Simulation summary

NdCu2In in Fm-3m, (110) surface, 4.7 Å film / TM / DOS near E_F (about ±0.2 eV) 1.242 states/eV per atom / spin polarization near E_F 48.13 % / largest local spin magnetic moment μ_spin 3.274 μB
inverse Heusler CoFe₂Si, Co-site Rh, 1 in every 8 substituted / PBEsol / a-axis length 5.559 Å / ⟨d⟩ from the doped site to its 8 NNs 2.462 Å / ΔV_atom/V_atom 1.397 %
MgBrAt in C2/m, sheet, 1 layer / HSEsol / calculated minimum direct energy gap 3.898 eV / directional harmonic mean hole mass ⟨1/m_h*⟩⁻¹ 0.405 m0
SnAg₂BeS₄ in I4̄, (100) surface, 14.1 Å slab / MS0 / VBM depth below vacuum 5.50 eV